Computed values

compound; case; functional; remark; result
H abstraction from HCOOH* forming HCOO* and H* on Ir(111) functionalized with 1.9 acac per nm²; 1.61 nm² cell, acac: acetylacetonate; rev-vdW-DF2; this method missed its lab check on clean surfaces' barriers; "activation energy from the adsorbed reactant 0.35 eV; E_a,rev (from separately adsorbed products) 1.03 eV"
the reaction Hf(N(CH3)2)(NH3)(Cp)* → Hf(NH3)(Cp)* + N(CH3)2* on Hf/N-terminated HfN(100); -; rev-vdW-DF2; this method missed its lab check; activation energy from the adsorbed reactant 1.08 eV
the reaction AlH3Br* → AlH2Br* + H* on Al-terminated D023-ZrAl3(110); -; rev-vdW-DF2; this method missed its lab check; activation energy from the adsorbed reactant 0.07 eV
the reaction Ni(CH2CHCH2)2* → Ni(CH2CHCH2)* + CH2CHCH2* on Ni-terminated δ-Ni2Si(100) (axes b < a < c) precovered with 5.7 Cl per nm²; 1.05 nm² cell; rev-vdW-DF2; "this method missed its lab check on clean surfaces' barriers; the saddle has no imaginary mode on a rigid slab; close to its periodic image, so may depend on the cell's size"; "activation energy from the adsorbed reactant 0.49 eV; apparent activation barrier, referenced to the gas-phase reactant -1.19 eV"
reaction Rh(acac)(cod)* → Rh(cod)* + acac* on Rh(111) precovered with 7.6 O per nm²; 1.57 nm² cell, acac: acetylacetonate, cod: 1,5-cyclooctadiene; r2SCAN+rVV10//rev-vdW-DF2; "the same calculation in rev-vdW-DF2 missed its lab check on clean surfaces' barriers; the layer rearranges into a higher form than its reference, and a lower one may exist; the layer has a lower arrangement that the search missed; the search may have missed a lower arrangement of the layer; the slab's lower magnetic state isn't used"; activation energy from the adsorbed reactant 1.05 eV
CH3OH* → CH3* + OH* on ruthenium(0001) with a preadsorbed cymene layer of 0.6 molecules per nm²; 1.59 nm² cell, cymene: p-cymene; r2SCAN+rVV10//rev-vdW-DF2; the same calculation in rev-vdW-DF2 missed its lab check on clean surfaces' barriers; "activation energy from the adsorbed reactant 1.83 eV; E_a,rev (from separately adsorbed products) 2.82 eV; apparent activation barrier, referenced to the gas-phase reactant 0.99 eV"
the reaction CH3CH(CH3)CH(CH3)CH3* → CH3CH(CH3)C(CH3)CH3* + H* on Al/Ru-terminated RuAl(110); -; optB88-vdW//rev-vdW-DF2; the same calculation in rev-vdW-DF2 missed its lab check; "activation energy from the adsorbed reactant 1.07 eV; apparent activation barrier, referenced to the gas-phase reactant 0.20 eV"
the reaction SiH3CH3* → SiH2CH3* + H* on Si-terminated NiSi2(111) precovered with 5.2 CH3 per nm²; 1.15 nm² cell; optB88-vdW//rev-vdW-DF2; the same calculation in rev-vdW-DF2 missed its lab check on clean surfaces' barriers; "activation energy from the adsorbed reactant 0.97 eV; E_a,rev (from separately adsorbed products) 1.39 eV; apparent activation barrier, referenced to the gas-phase reactant 0.60 eV; ΔE_a,app (covered − clean), with gas-phase reference states 0.13 eV"
SiH2Cl2(ads) → SiHCl2(ads) + H(ads) on TaSi2(10-12) (Si termination, Ta precoverage 17.7 nm⁻²); simulation cell of 1.53 nm² in the surface plane; optB88-vdW//rev-vdW-DF2; "the same calculation in rev-vdW-DF2 missed its lab check on clean surfaces' barriers; the surface itself rearranges; an adsorbed state may be short-lived; it may split as it lands; the layer has a lower arrangement that the search missed; the barrier may be far too high, as the path may not begin at the reactant's lowest pose; the saddle is mainly another motion than the bond's breaking; further bonds break past the saddle"; activation energy from the adsorbed reactant 2.65 eV
formation of CH3CCHCCH* and H* from adsorbed CH3CCHCCH2 on (010)-oriented ScSi with Sc/Si surface termination (Miller indices for c < a < b); -; rev-vdW-DF2; this method missed its lab check; activation energy from the adsorbed reactant 0.94 eV
O abstraction from HCOOH* forming CHOH* and O* on Mo(110) functionalized with 2.3 acac per nm²; 1.75 nm² cell, acac: acetylacetonate; r2SCAN+rVV10//rev-vdW-DF2; "the same calculation in rev-vdW-DF2 missed its lab check on clean surfaces' barriers; the layer has a lower arrangement that the search missed"; "activation energy from the adsorbed reactant 0.25 eV; E_a,rev (from separately adsorbed products) 1.93 eV"
reaction Al(Me-amd)Cl2* → AlCl2* + Me-amd* on Al-terminated Ni2Al3(10-11); Me-amd: N,N'-dimethylacetamidinate; RPBE//rev-vdW-DF2; the barrier may be far too high, as the path may not begin at the reactant's lowest pose; "activation energy from the adsorbed reactant 0.09 eV; apparent activation barrier, referenced to the gas-phase reactant -0.68 eV"